Computed values

With DFT-LDA, we obtain for ScMn2B6 [Immm] (spins alternating (010) planes) a DOS within ~0.4 eV of EF of 0.426 states/eV per atom and a largest single-site spin moment (m_max) of 0.786 Bohr magnetons.

With r2SCAN+rVV10, we obtain for TaW3Se8 [P-6m2] (+0.8% biaxial strain in the (0001) plane) a DOS within ~0.4 eV of EF of 0.197 states/eV per atom.

Calculations on TiW2MoCo8 [P3m1] with DFT (PBEsol) yield a DOS within ~0.4 eV of EF of 1.497 states/eV per atom, a degree of spin polarisation around EF of -2.54 % and a largest single-site spin moment (m_max) of 0.240 Bohr magnetons.

Calculations on EuTaS4 [C2/c] with DFT (PBEsol) (remark: doubtful: the average over energy may be far from the value at the Fermi level itself, and can even change the other way) yield a DOS within ~0.4 eV of EF of 1.261 states/eV per atom.

With DFT-LDA, we obtain for FeAl5 [P-62m] (spins alternating (10-11) planes) a DOS within ~0.4 eV of EF of 0.497 states/eV per atom and a largest single-site spin moment (m_max) of 0.001 Bohr magnetons.

Calculations on Pd2NCl [P-6m2] with r2SCAN meta-GGA yield a DOS within ~0.4 eV of EF of 0.834 states/eV per atom.

Calculations on SnW3Se5Te3 [P3m1] (on the lattice of VW3Se5Te3) with HSE06 hybrid DFT yield a DOS within ~0.4 eV of EF of 0.379 states/eV per atom.

With HSE06+D3(BJ), we obtain for C20H20F6O4PS12 [P-1] (at 1 GPa) a DOS within ~0.4 eV of EF of 0.057 states/eV per atom.

With rSCAN, we obtain for ZrIrSi [Pnma] a DOS within ~0.4 eV of EF of 0.504 states/eV per atom.

With DFT (PBEsol), we obtain for ReCu2Zn [P4/mmm] a DOS within ~0.4 eV of EF of 0.458 states/eV per atom, an arithmetic mean of the Voigt and Reuss shear moduli of 58.85 GPa, an aggregate Young's modulus Y (VRH) of 160.6 GPa, a second-order elastic constant C11 of 335.0 GPa, a second-order elastic constant C12 of 140.6 GPa and a second-order elastic constant C13 of 159.5 GPa.

Calculations on Co5Pd2Ni5 [C2/m] (-3% biaxial strain in the (010) plane) with SOGGA yield a DOS within ~0.4 eV of EF of 1.179 states/eV per atom, a degree of spin polarisation around EF of -66.47 % and a largest single-site spin moment (m_max) of 1.769 Bohr magnetons.

With HSE06 hybrid DFT, we obtain for KBaMo6Se6 [P-6] (on the lattice of KBaMo6Te6) a DOS within ~0.4 eV of EF of 0.207 states/eV per atom.

With HSE06 hybrid DFT, we obtain for HfNb6C2N5 [Imm2] a DOS within ~0.4 eV of EF of 0.339 states/eV per atom.

Calculations on CuPt [Pmma] with MVS yield a DOS within ~0.4 eV of EF of 0.697 states/eV per atom.

With HSE06 hybrid DFT, we obtain for ZrTi6Sn4 [R-3m] a DOS within ~0.4 eV of EF of 0.671 states/eV per atom.

Calculations on CuSn2O3 [P4mm] (+0.75% uniaxial strain along [110]) with r2SCAN+D3(BJ) yield a DOS within ~0.4 eV of EF of 0.246 states/eV per atom, a strain energy of 0.463 meV per atom and a σ_uniaxial (tensile > 0) of 1.400 GPa.